Simulation summary

Compound & Symmetry & System & Method & Remark & Result \\
\hline
rhombohedral CuAgCo$_2$ & R3m, rhombohedral & (11$\bar{2}$0) facet, 7.8 Å thick & HSE12s & doubtful: the run may have ended in a false, metastable or unconverged electronic or spin state & density of states within about 0.2 eV of the Fermi energy 0.262 states/eV per atom; DOS spin polarization near E$_F$ -2.51 %; largest atomic spin magnetic moment 2.513 μB \\
NbMo3 & Fm-3m & (110) surface, 8.9 Å film & r2SCAN & doubtful & density of states within about 0.2 eV of the Fermi energy 0.714 states/eV per atom \\
SrPt2ZnGe & I-4m2 & - & r2SCAN & - & density of states within about 0.2 eV of the Fermi energy 0.497 states/eV per atom \\
Ag$_2$Ba$_4$N & - & thin (010)-oriented layer, with a thickness of about 12 Å, orientation given in the ordered crystal's own axes & r2SCAN & - & density of states within about 0.2 eV of the Fermi energy 0.834 states/eV per atom \\
hexagonal Al$_3$PtCo$_2$Zr$_3$ & P$\bar{6}$2m, hexagonal & (10$\bar{1}$0) facet, 12.0 Å thick & PBEsol & - & density of states within about 0.2 eV of the Fermi energy 0.763 states/eV per atom \\
orthorhombic NiIr$_2$ & Pnma, orthorhombic & (001) facet, 15.8 Å thick & r2SCAN & - & density of states within about 0.2 eV of the Fermi energy 1.449 states/eV per atom \\
cubic Cr$_2$WV & Fm$\bar{3}$m, cubic & - & MVS & - & density of states within about 0.2 eV of the Fermi energy 0.489 states/eV per atom; mean Fermi speed 5.290 10⁵ m/s \\
cubic AlCuGe & F$\bar{4}$3m, cubic & (110) facet, 6.1 Å thick & TM & - & density of states within about 0.2 eV of the Fermi energy 0.461 states/eV per atom \\
monoclinic RhIrW & P2$_1$/m, monoclinic & (010) facet, 4.3 Å thick & r²SCAN+SOC & - & density of states within about 0.2 eV of the Fermi energy 0.980 states/eV per atom \\
tetragonal Pd$_2$Sc$_3$ & P4/mbm, tetragonal & (100) facet, 10.9 Å thick & HSE06 & - & density of states within about 0.2 eV of the Fermi energy 0.622 states/eV per atom \\
rhombohedral RhRu$_5$ & R32, rhombohedral & (10$\bar{1}$0) facet, 4.0 Å thick & HSE06 & - & density of states within about 0.2 eV of the Fermi energy 0.849 states/eV per atom \\
Au$_3$Pt & - & thin (11$\bar{2}$0)-oriented layer, ~7 Å thick ({110} of the parent cubic lattice), outermost Au replaced by Pd & PBEsol & - & density of states within about 0.2 eV of the Fermi energy 1.054 states/eV per atom \\
NiAuSnSb & P3m1 & (11-20) surface, 6.2 Å film & OFR2 & - & density of states within about 0.2 eV of the Fermi energy 0.686 states/eV per atom \\
tetragonal ordered Sr$_{0.5}$Ca$_{0.5}$NbO$_3$ & I$\bar{4}$2m, tetragonal & (100) facet, 11.2 Å thick & PBEsol & - & density of states within about 0.2 eV of the Fermi energy 0.360 states/eV per atom \\
monoclinic Zn$_3$Ag$_2$Au$_6$ & C2/m, monoclinic & (001) facet, 10.3 Å thick & rVV10+SOC & - & density of states within about 0.2 eV of the Fermi energy 0.317 states/eV per atom \\
ScPtIn2 & Cmcm & (001) surface, 3.8 Å film & HSE06 & - & density of states within about 0.2 eV of the Fermi energy 1.085 states/eV per atom \\